When the etch step (*O)SiF2(CH3) + HF(g) + NH3(g) → *OH + NH3(g) + SiF3(CH3)(g) (HF breaking the last Si-O back bond, with NH3 as the proton's relay) on α-cristobalite SiO2(101) slab terminated by 4.9 single Si–OH groups per nm² of surface (1.63 nm² surface cell) is calculated with HSE06-D3(BJ)//r²SCAN+rVV10 with a CCSD(T) cluster correction (remark: r2SCAN+rVV10 missed its lab check on barriers; a barrierless path may exist; a higher saddle may lie on the way; a proton is already shared or passed in the adsorbed state; the saddle covers only a later part of the step), the activation energy from the adsorbed state is 0.77 eV and the overall energy barrier (largest increase from any state to a subsequent one, including desorption) is 1.60 eV.

When the band of the rock of CH3 bonded to Al and Hf (mixed with the rock of CH3 bonded to Al; 2 modes per cell) at the reacting site after the step O-H* + AlMe3 → O-AlMe2* + CH4 on hydroxylated monoclinic HfO2(-111) with terminal and bridging OH densities of 2.3 and 2.3 nm⁻² respectively (cell area 1.3 nm²) is calculated with r²SCAN+rVV10 (remark: such values missed their lab check in r2SCAN+rVV10; the product may have lower forms), the harmonic wavenumber of the lowest mode in the band is 586 cm-1 and the maximum harmonic wavenumber among the band's modes is 606 cm-1.

When vacancy-compensated La-doped Pca2₁ HfO2 (La on 6.25% of cation sites, vacancies on 1.56% of O sites) with the dopants filling adjacent cation planes normal to b in turn (stress-free Hf30La2O63 supercell, uniform ferroelectric switching through the tetragonal phase) is calculated with r²SCAN+rVV10 (remark: the tetragonal structure is distorted), the volume per cation site at the transition state is 34.09 Å³ and the computed electronic band gap (at the transition state) is 4.42 eV.

When a Pca2_1 Hf0.5Zr0.5O2(001) ferroelectric capacitor with RuAl(110) top and bottom electrodes in short circuit (8 cation planes, ordered alloy, strained CsCl-type RuAl (film lattice), abrupt monodomain, P vs cubic fluorite, +1/2 H per outermost cation at the top interface, P toward the top interface) is calculated with LDA on r²SCAN+rVV10 geometries (remark: not checked against measurements; includes any change in the interface's reconstruction), the H incorporation energy at the interface vs. the stoichiometric interface and H2 at 0 K (uncorrected) is -0.76 eV per H added.

We ran r²SCAN-D4/SMD//B3LYP-D4 on the aqueous cleavage of the Hf-O bond of Hf(OH)3-OHf(OH)3 (a cluster model of HfO2) by OH⁻ (6 further explicit waters, etchant at 1 mol/L, hydrolysis) (remark: this method missed its lab check; the change with temperature is unreliable; the metal has fewer neighbors than in many solids, so may react far more easily than its film; the metal may hold too few waters; ωB97M-V's barriers on metals are below measured ones; forms with a further bridge, which can be much lower, were left out) and found that its log10(k_Eyring/s⁻¹) per bond at 80 °C with 1 mol/L etchant is 5.9.

We ran HSE06 on r²SCAN geometries on an O atom (bonded to 4 In; 3.57 Å from the defect) at an O vacancy (charge 0; the missing O was bonded to 4 In; nearest metals In at 1.9 Å, In at 2.3 Å, In at 2.6 Å, In at 2.6 Å and In at 2.8 Å) in a-In–Ga–Zn–O with cation ratio In:Ga:Zn = 3:1:1 (remark: such values missed their lab check; a learned potential made the glass; it may ionize in a larger cell) and found that its oxygen-17 quadrupolar coupling C_Q is -1.71 MHz.

When an In atom (bonded to 5 O; 2.57 Å from the defect) at interstitial H (charge +1; as a hydroxyl; nearest metals In at 2.5 Å, In at 2.6 Å, Zn at 2.7 Å, In at 2.8 Å and Zn at 2.9 Å) in a-In-Zn-O (cation ratio In:Zn = 2:1) is calculated with r2SCAN meta-GGA (remark: such values missed their lab check, which had only other elements; a learned potential made the glass), the C_Q (e²qQ/h) of ¹¹⁵In is 163 MHz and the η_Q is 0.73.

When a C atom (in a molecule with no bond to the surface; bonded to 3 H and Si; one of 6 alike) of intact adsorbed SiMe3(NHSiMe3) on hydroxylated α-Al2O3(0001), with 15.3 bridging OH per nm² (coverage 0.73 per nm²) is calculated with r²SCAN ΔSCF on r²SCAN+rVV10 geometries (remark: its lab check passed, but had no case like this), the binding energy E_b of the carbon 1s level with respect to the vacuum level of the surface without adsorbates (calibrated to one measured line) is 288.45 eV.